Simulation summary

Task: estimate the ωB97X-D3(BJ) result for the reaction SnCl4(g) + Si2H6(g) → Sn(SiH3)Cl3(g) + SiH3Cl(g).
Answer: distance between the Sn and Cl atoms of the reacting bond in the first reactant 2.28 Å, Mayer bond index for the Sn-Cl bond that reacts in the first reactant 1.04, q_Hirshfeld(Sn) in the first reactant 0.56 e, Si-Si bond length (reacting bond, second reactant) 2.33 Å, Si-Si Mayer bond order (reacting bond, second reactant) 0.95 and partial atomic charge (Hirshfeld) on the reacting silicon of the second reactant 0.2 e

Task: estimate the DFT-r2SCAN result for Si (Fd-3m) with As on 3.12% of the Si sites (1.5×10²¹ cm⁻³) (periodic array of neutral dopants, at the undoped r2SCAN lattice, no spin-orbit coupling) (remark: not checked against measurements).
Answer: Fermi level relative to the conduction band minimum 0.346 eV

Task: estimate the r2SCAN+rVV10 result for a regular Si-O bond near the interface of SiO2 on Si0.75Ge0.25(001) strained to Si (0.6 Å into the Si0.75Ge0.25 from interface 1, total charge 0, reaction: Si-O + H2O → Si-OH + H-O) (remark: one path at one site in one model; not checked against measurements).
Answer: energy of the initial state with respect to the neutral site plus free H2O -0.29 eV and relative energy of the transition state (zero: separated neutral site and H2O gas molecule) 1.35 eV

Q: What does CCSD(T)//PBE0-D3(BJ) give for the gas-phase reaction SiI4 + HF → SiFI3 + HI?
A: The enthalpy of reaction at 298 K is -53.6 kJ mol⁻¹.

Task: estimate the PBEsol + a Boltzmann size-effect model result for ScCu2 (I4/mmm) (averaged over orientations, single crystal with fully diffuse surfaces) (remark: not checked against measurements; its bulk resistivity comes from a calculation that missed its lab check).
Answer: film resistivity ρ at t = 5 nm, T = 295 K 25.3 μΩ cm, film resistivity ρ at t = 10 nm, T = 295 K 18.8 μΩ cm, film resistivity ρ at t = 20 nm, T = 295 K 15.3 μΩ cm and film resistivity ρ at t = 50 nm, T = 295 K 13.2 μΩ cm

Task: estimate the r2SCAN+rVV10 result for the reaction Si-O + H2 → Si-H + H-O of one molecule with one Si-O bond in organosilicate glass (SiCOH) with CH3/Si = 1 (Si22C22O33H66 model) (one site picked for a low-lying TS, d(Si–O) = 1.63 Å, ∠Si–O–Si = 132°, attacked Si bound to 3 O + 1 C, leaving O to 2 Si) (remark: barely checked against measurements; the glass is a bond-switching model; probably about 0.2 eV too low, to judge by coupled cluster on molecules).
Answer: transition-state energy relative to the gas-phase molecule and pristine glass 2.45 eV and activation energy relative to the molecule's lowest-energy state next to the bond 2.55 eV

Task: estimate the RPBE//rev-vdW-DF2 result for CH2CO* → CH2* + CO* on W(110).
Answer: barrier height from the adsorbed reactant to the transition state 0.67 eV and apparent activation barrier, referenced to the gas-phase reactant -1.34 eV

Q: What does scalar-relativistic r2SCAN give for a pair of neutral Ca and Re atoms in vacuum (lowest-energy spin-unrestricted solution found)?
A: The ⟨S²⟩ at 2.2 Å is 3.98 and the ⟨S²⟩ at 2.4 Å is 4.16.

Task: estimate the PBE0-D3(BJ)//ωB97X-D3(BJ) result for the unimolecular gas-phase decomposition of Lu(OH)2 to Lu(OH) + OH (remark: not checked against measurements).
Answer: bond dissociation energy D_0 4.50 eV

Q: What does a collision-limit estimate on ωB97M-V//PBE0-D3(BJ) give for the gas-phase reaction Co(guan)3 → Co(guan)2 + guan (guan: N,N'-diisopropyl-2-dimethylamidoguanidinato) (remark: not checked against measurements; the functionals disagree widely; a ground state's spin is unsure)?
A: The maximum possible log10 k∞ at 200 °C, k∞ in s⁻¹ is 8.9 and the maximum possible log10 k∞ at 300 °C, k∞ in s⁻¹ is 11.5.

Task: estimate the DFT-r2SCAN result for B on Si's site next to interstitial H in α-quartz SiO2 (P3221) (charge 0, C1 symmetry, atom: the defect's B, with 3 O as neighbours).
Answer: Einstein frequency along the stiffest axis (all other atoms fixed) 1133 cm-1, middle principal Einstein frequency of the atom with the rest of the lattice held fixed 1092 cm-1 and Einstein wavenumber along the softest principal axis (all other atoms fixed) 534 cm-1

Task: estimate the ωB97X-D3(BJ) result for gaseous Ga(OH)3⁻ (doublet, anion of: trihydroxogallium).
Answer: Ga(center)–O(ligand) distance 1.883 Å and θ_O-Ga-O 107 deg